Computed values

hexagonal As4Rh6Sc (P-6m2), neutral point defect V_As (6-fold site), 33-atom cell, chemical potentials of the pure elements by PET-OMAD-S (machine-learned potential) → defect formation energy 2.60 eV
tetragonal As3Ga4InP2 (I-4m2) by evGW0@PBEsol → calculated widest gap near the Fermi level 1.367 eV, calculated gap between filled and empty levels 1.367 eV
monoclinic CdMgTe3Zn (Cm) by r²SCAN+SOC (remark: doubtful: it includes the strain energy of another functional's geometry) → energy of formation -0.71 eV per atom
Ti2TaRu6Al3 (P-3m1) by PBEsol → elastic constant C33 379.5 GPa, elastic constant C44 102.9 GPa, Poisson's ratio (Hill average) 0.307, longitudinal speed of sound in a polycrystal 6.279 km/s, transverse speed of sound in a polycrystal 3.312 km/s, elastic Debye temperature 458.4 K